Simulation summary

the rhombohedral InSe(0001)/hexagonal BaAgP(0001) heterointerface was studied in r2SCAN+rVV10 with HSE06 band edges, where its valence band offset ΔE$_v$ (positive if lower in BaAgP) equals -1.67 eV and its conduction band offset ΔE$_c$ (positive if lower in BaAgP) equals -1.28 eV. the perovskite LaRhO$_3$(100)/cubic GaN(110) heterointerface was studied in r2SCAN+rVV10 with HSE06 band edges, where its valence band offset ΔE$_v$ (positive if lower in GaN) equals 0.18 eV and its conduction band offset ΔE$_c$ (positive if lower in GaN) equals -0.68 eV. the monoclinic ScNbO$_4$(110)/cubic TiCoSb(110) heterointerface was studied in r2SCAN+rVV10 with HSE06 band edges, where its valence band offset ΔE$_v$ (positive if lower in TiCoSb) equals -3.45 eV and its conduction band offset ΔE$_c$ (positive if lower in TiCoSb) equals 0.29 eV. the cubic SiGe(110)/cubic SrTiO$_3$(110) heterointerface was studied in r2SCAN+rVV10 with HSE06 band edges, where its valence band offset ΔE$_v$ (positive if lower in SrTiO$_3$) equals 3.26 eV and its conduction band offset ΔE$_c$ (positive if lower in SrTiO$_3$) equals 0.94 eV. Within r2SCAN+rVV10 with dielectric-dependent hybrid r2SCAN band edges, the chalcopyrite MgGeP$_2$(100)/chalcopyrite MgGeAs$_2$(100) heterointerface, fit 3 (remark: not checked against measurements) is found to have a valence band offset ΔE$_v$ (positive if lower in MgGeAs$_2$) of -0.47 eV and a conduction band offset ΔE$_c$ (positive if lower in MgGeAs$_2$) of 0.11 eV. Within r2SCAN+rVV10 with HSE06 band edges, the orthorhombic Sr$_2$SnS$_4$(100)/cubic PbSe(110) heterointerface is found to have a valence band offset ΔE$_v$ (positive if lower in PbSe) of -1.87 eV. Within r2SCAN+rVV10 with HSE06 band edges, the tetragonal AlInP$_2$(100) [zincblende (110)]/tetragonal CuInS$_2$(110) heterointerface (remark: not checked against measurements) is found to have a valence band offset ΔE$_v$ (positive if lower in CuInS$_2$) of 0.11 eV and a conduction band offset ΔE$_c$ (positive if lower in CuInS$_2$) of 1.11 eV. Within r2SCAN+rVV10 with HSE06 band edges, the rhombohedral Bi$_2$Se$_3$(0001)/orthorhombic Ag$_5$SbS$_4$(110) heterointerface is found to have a valence band offset ΔE$_v$ (positive if lower in Ag$_5$SbS$_4$) of 0.20 eV. Within r2SCAN+rVV10 with HSE06 band edges, the orthorhombic ScAlN$_2$(100) [wurtzite (11-20)]/rhombohedral NiCl$_2$(0001) heterointerface is found to have a valence band offset ΔE$_v$ (positive if lower in NiCl$_2$) of 2.54 eV and a conduction band offset ΔE$_c$ (positive if lower in NiCl$_2$) of 2.51 eV. Within r2SCAN+rVV10 with HSE06 band edges, I4/mmm Rb2HgO2(001) on Fd-3m Ge(100) is found to have a valence band offset ΔE$_v$ (positive if lower in Ge) of -0.53 eV and a conduction band offset ΔE$_c$ (positive if lower in Ge) of 2.19 eV. Within r2SCAN+rVV10 with HSE06 band edges, the cubic ScAuSn(110)/cubic BaF$_2$(110) heterointerface is found to have a valence band offset ΔE$_v$ (positive if lower in BaF$_2$) of 6.09 eV and a conduction band offset ΔE$_c$ (positive if lower in BaF$_2$) of -2.59 eV. the apatite Ca$_5$P$_3$O$_{12}$F(11$\bar{2}$0)/tetragonal Ca$_3$BN$_3$(100) heterointerface was studied in r2SCAN+rVV10 with HSE06 band edges, where its valence band offset ΔE$_v$ (positive if lower in Ca$_3$BN$_3$) equals -4.63 eV and its conduction band offset ΔE$_c$ (positive if lower in Ca$_3$BN$_3$) equals 1.63 eV. Within r2SCAN+rVV10 with HSE06 band edges, the γ-AgI(110)/fluorite CaF$_2$(110) heterointerface is found to have a valence band offset ΔE$_v$ (positive if lower in CaF$_2$) of 4.08 eV and a conduction band offset ΔE$_c$ (positive if lower in CaF$_2$) of -3.14 eV. the tetragonal ZnGeP$_2$(101)/tetragonal ZnSiAs$_2$(101) heterointerface, fit 2 was studied in HSE06 hybrid DFT (remark: not checked against measurements), where its valence band offset ΔE$_v$ (positive if lower in ZnSiAs$_2$) equals -0.29 eV and its conduction band offset ΔE$_c$ (positive if lower in ZnSiAs$_2$) equals -0.12 eV. Within r2SCAN+rVV10 with HSE06 band edges, P-3m1 La2O2S(01-11) on R-3m RbDyS2(10-11) (remark: 4f levels left out) is found to have a valence band offset ΔE$_v$ (positive if lower in RbDyS$_2$) of -0.42 eV and a conduction band offset ΔE$_c$ (positive if lower in RbDyS$_2$) of 0.53 eV. Within r2SCAN+rVV10 with HSE06 band edges, the orthorhombic Sb$_2$S$_3$(100)/cubic InSb(110) heterointerface is found to have a valence band offset ΔE$_v$ (positive if lower in InSb) of -1.03 eV and a conduction band offset ΔE$_c$ (positive if lower in InSb) of 0.66 eV.